First-principles data

Q: What does r²SCAN give for WIrB4 (Pmma)?
A: The bulk modulus is 318 GPa.